Formula & Space group & Case & Theory & Result \\
\hline
TiZrHf₄S₂Se₁₀ & P1 & (001) biaxial strain, ε = +2% & r²SCAN+D3(BJ) & maximum first-shell Zr–neighbour separation r_max 2.704 angstrom; out-of-plane strain normal to (001) -0.903 % \\
PZT 50/50 & Pmm2 & (001) biaxial strain, ε = +0.75% & GGA-PBEsol & maximum first-shell Zr–neighbour separation r_max 2.247 angstrom; out-of-plane strain normal to (001) -1.061 % \\
zirconium trisulfide & Cmcm & under 1.5 GPa & HSE06+D3 & maximum first-shell Zr–neighbour separation r_max 2.687 angstrom; volumetric strain -4.362 % \\
Zr₂TiHfO₂ & P1 & under 6 GPa & r²SCAN & maximum first-shell Zr–neighbour separation r_max 2.350 angstrom; volumetric strain -3.132 % \\
dizirconium silicide & Pnma & (001) biaxial strain, ε = -1.2% & r²SCAN & maximum first-shell Zr–neighbour separation r_max 3.263 angstrom; out-of-plane strain normal to (001) 0.908 % \\
BiInZr₄ & Cmmm & (100) biaxial strain, ε = +3% & r²SCAN & maximum first-shell Zr–neighbour separation r_max 3.418 angstrom; out-of-plane strain normal to (100) -2.259 % \\
Ta₃ZrC₄ & C2/m & under uniaxial strain of -0.8% in the [100] direction & r²SCAN & maximum first-shell Zr–neighbour separation r_max 2.303 angstrom; mean lateral strain ε_lat 0.203 % \\
ZrHfB & P2/m & (001) biaxial strain, ε = -1.6% & r²SCAN & maximum first-shell Zr–neighbour separation r_max 3.270 angstrom; out-of-plane strain normal to (001) 0.919 % \\